Computed values

- AlGaS2Se (Cm): r2SCAN (remark: doubtful) electron band mass 0.27 m0